Computed values

We ran r2SCAN on monoclinic Nb7ReRh8 (C2/m) (far pair) (remark: doubtful) and found that its interaction energy of the pair (negative for attraction) is 0.305 eV.
We ran PET-MAD-S 1.6 (machine-learned potential) on Mg9Zr3Zn2Cu22 (Cm) (close pair) and found that its interaction energy of the pair (negative for attraction) is 0.195 eV.
We ran rVV10 on trigonal In7NiSe8 (P3m1) (close pair) (remark: doubtful: the reference from which the result counts may be unsound) and found that its interaction energy of the pair (negative for attraction) is 0.481 eV.
We ran r2SCAN on orthorhombic Pd8Te7Cl (Pmm2) (middle pair) (remark: doubtful: the cell's symmetry or starting geometry may have kept it from a lower structure) and found that its interaction energy of the pair (negative for attraction) is 0.231 eV.
When monoclinic Cd2Al7GeAs8S2 (Pm) (close pair) is calculated with MACE-MPA-0 (machine-learned potential) (remark: doubtful: a label or description may not fit the structure that was computed), the interaction energy of the pair (negative for attraction) is 0.378 eV.
When triclinic Hf9TiN4 (P1) (far pair) is calculated with PET-OMAD-S (machine-learned potential), the interaction energy of the pair (negative for attraction) is 0.006 eV.
When monoclinic Mg2Ac4Ni2O11N (Pm) (close pair) is calculated with r2SCAN (remark: doubtful: the reference from which the result counts may be unsound), the interaction energy of the pair (negative for attraction) is -2.559 eV.
We ran r2SCAN+D3(BJ) on triclinic Pd9PtAl4 (P1) (middle pair) (remark: doubtful: it includes the strain energy of another functional's geometry) and found that its interaction energy of the pair (negative for attraction) is -0.012 eV.
When triclinic Pd8Al7Ir (P1) (far pair) is calculated with PET-OMAD-S (machine-learned potential) (remark: doubtful: the cell, or its vacuum, may be too small for this result), the interaction energy of the pair (negative for attraction) is 0.087 eV.
When CdIn5Al2Sb8 (P-4) (middle pair) is calculated with r2SCAN+rVV10+SOC (remark: doubtful: it includes the strain energy of another functional's geometry), the interaction energy of the pair (negative for attraction) is 0.194 eV.
When orthorhombic Sc4Sn2S7N (Fmm2) (close pair) is calculated with PET-MAD-S 1.6 (machine-learned potential), the interaction energy of the pair (negative for attraction) is 1.379 eV.
When triclinic InSn5Ge6Si4 (P1) (middle pair) is calculated with SOGGA (remark: doubtful: it includes the strain energy of another functional's geometry), the interaction energy of the pair (negative for attraction) is 0.157 eV.
When monoclinic Bi6O3GeS5 (Cm) (close pair) is calculated with PET-OMat-S (machine-learned potential) (remark: doubtful: it includes the strain energy of another functional's geometry), the interaction energy of the pair (negative for attraction) is -1.244 eV.
We ran HSE06 on B24C5As (P1) (close pair) (remark: doubtful: it includes the strain energy of another functional's geometry) and found that its interaction energy of the pair (negative for attraction) is 0.211 eV.
We ran HSE06 on monoclinic Cd9SnSe8 (Cm) (middle pair) (remark: doubtful: it includes the strain energy of another functional's geometry) and found that its interaction energy of the pair (negative for attraction) is -0.573 eV.
We ran vdW-DF2 on triclinic Rb4Ag2As2SeS7 (P1) (close pair) (remark: doubtful: it includes the strain energy of another functional's geometry) and found that its interaction energy of the pair (negative for attraction) is 0.003 eV.